## Ba(OH)Br (space group Pnma), H vacancy
HSE06 results
(+/0) donor level above the valence band: 0.57 eV
(+/0) donor level below the conduction band: 5.17 eV
(0/-) acceptor level above the valence band: 2.29 eV
(0/-) acceptor level below the conduction band: 3.46 eV

## Y-Cu-Al compound Y<sub>8</sub>CuAl<sub>3</sub> (space group P6<sub>3</sub>mc), (10-11)-oriented surface, terminated by Y over 2 Y and, on the other side, terminated by YAl<sub>2</sub> over Y
r²SCAN results
γ<sub>avg</sub>: 1.19 J/m²
mean direction-averaged surface stress (tensile positive): 1.0 N/m

## K<sub>2</sub>GeSe<sub>3</sub> (space group P-1), Al<sub>Ge</sub> defect
r²SCAN+rVV10 with HSE06 band edges results
remark: further charges may be stable
unpaired electron count at charge 0: 1
unpaired electron count at charge -1: 0.00

## ordered MoTe<sub>0.5</sub>SeS<sub>0.5</sub> (space group P3m1), (0001)-oriented surface, terminated by Se over Mo, Se, Se, Mo, Se and Te and, on the other side, terminated by S over Mo, S and Te
r²SCAN+rVV10 results
γ<sub>avg</sub>: 0.19 J/m²
cleavage energy: 23.9 meV/Å²
mean direction-averaged surface stress (tensile positive): 0.1 N/m

## GdAl0.875Ga0.125O3 (space group Pnma), random alloy
r²SCAN results
E<sub>form</sub>: -3.50 eV per atom

## NiGeO3 (space group R-3), (0001) surface, ending in Ni over 3 O, from the bulk band edges
HSE06 results
conduction band minimum below the vacuum level: 1.63 eV

## BN, Zr migration by the interstitial mechanism, zinc-blende, charge +2
CCSD(T) embedded in RPA+ results
remark: this method missed its lab check
3D migration barrier: 3.58 eV

## Mg-Mn-Rh-Ga compound MgMnRh<sub>4</sub>Ga<sub>2</sub> (space group P4/mmm), (101)-oriented surface, terminated by MgMn over 2 Rh
r²SCAN results
vacuum work function: 3.61 eV

## barium zinc vanadium oxide (BaZn<sub>2</sub>V<sub>2</sub>O<sub>8</sub>) (space group P-3), (10-11)-oriented surface, terminated by O over Zn
r²SCAN results
surface energy per unit area: 0.42 J/m²

## alpha-quartz silicon dioxide (space group P3<sub>2</sub>21), P<sub>Si</sub>–B<sub>Si</sub>
r²SCAN results
pairing energy (B<sub>Si</sub> (q = 0) + P<sub>Si</sub> (q = +1) → (B<sub>Si</sub>–P<sub>Si</sub>) (q = +1), positive = bound): 0.35 eV
pairing energy (B<sub>Si</sub> (q = -1) + P<sub>Si</sub> (q = +1) → (B<sub>Si</sub>–P<sub>Si</sub>) (q = 0), positive = bound): 1.39 eV

## chromium tetraphosphide (CrP<sub>4</sub>) (space group C2/c), (110)-oriented surface, terminated by half a layer of P over P
r²SCAN results
Δz of surface P (positive away from the slab center): -0.56 Å

## wurtzite ZnO (space group P63mc), Si on Zn's site next to Si on Zn's site
PBE0 results
remark: Si_Zn–Si_Zn(+4) may not be converged
pairing energy (Si<sub>Zn</sub> (q = +2) + Si<sub>Zn</sub> (q = +2) → (Si<sub>Zn</sub>–Si<sub>Zn</sub>) (q = +4), positive = bound): -2.23 eV

## hexagonal nickel(II) telluride
r²SCAN results
N(E<sub>F</sub>) with SOC: 0.62 per eV per atom

## defect chalcopyrite zinc aluminum telluride, Zn<sub>Al</sub> defect, 2b position, fractional coordinates 0, 0, 0.5, optimal growth conditions for forming the defect
r²SCAN+rVV10 with HSE06 band edges results
defect formation energy at the valence band maximum (q = 0): 1.11 eV
defect formation energy at the valence band maximum (q = -1): 1.20 eV

## Bi<sub>2</sub>AgSe<sub>3</sub>Cl (space group P2<sub>1</sub>/m), V<sub>Ag</sub> defect, at the allowed chemical potentials that minimize its formation energy
r²SCAN+rVV10 with HSE06 band edges results
remark: further charges may be stable
ΔH<sub>f</sub> (E<sub>F</sub> = E<sub>VBM</sub> + E<sub>g</sub>/2): 0.09 eV

## GaAs, Se migration by the vacancy mechanism, zinc-blende, on As's site, paired with a vacancy of As, charge -2
RPA+ on r²SCAN's orbitals results
remark: this method missed its lab check
3D migration barrier: 3.05 eV

## Ca7In3O2 (space group Cmmm), (001) surface, ending in Ca2In3 over Ca5O2
r²SCAN results
vacuum work function: 3.42 eV

## hafnium tantalum carbide (HfTa<sub>5</sub>C<sub>4</sub>) (space group C2/m), (001)-oriented surface, terminated by Ta over C and Ta
r²SCAN results
vacuum work function: 4.35 eV

## HfZrO4 (space group Pc), La on Zr's site next to Si on Hf's site, an ordered alloy
PBE0 results
remark: the host may rearrange around La_Zr–Si_Hf(+1); the host may rearrange around La_Zr–Si_Hf(+2)
(2+/+) double donor level above the valence band: 0.80 eV

## barium bismuth indium sulfide (Ba<sub>2</sub>BiInS<sub>5</sub>) (space group Cmc2<sub>1</sub>), (010)-oriented surface, terminated by S over S, from the bulk band edges
r²SCAN+rVV10 results
conduction band minimum below the vacuum level: 4.29 eV

## gallium(III) phosphide (GaP), H<sub>i</sub>–Cd<sub>Ga</sub>
HSE06 results
pairing energy (Fermi energy at the valence band edge, positive = bound): 0.88 eV
pairing energy (Fermi energy at mid-gap, positive = bound): 0.88 eV
pairing energy (Fermi energy at the conduction band edge, positive = bound): -0.43 eV
pairing energy (neutral defects, positive = bound): 2.51 eV

## cesium potassium zirconium sulfide (CsKZrS<sub>3</sub>) (space group C2/c), V<sub>K</sub> defect
r²SCAN+rVV10 with HSE06 band edges results
remark: further charges may be stable
PL band width W(300 K) for electron capture by the 0 state: 0.53 eV

## BeP2 (space group C2/c), C on P's site, site 8f at 0.17 0.06 0.92
r²SCAN with HSE06 band edges results
(0/-) acceptor level above the valence band: 0.22 eV
(0/-) acceptor level below the conduction band: 1.33 eV

## half-Heusler PtGdSb, (100)-oriented surface, terminated by Pt over GdSb, from the bulk band edges
HSE06 results
E<sub>vac</sub> − E<sub>VBM</sub>: 4.30 eV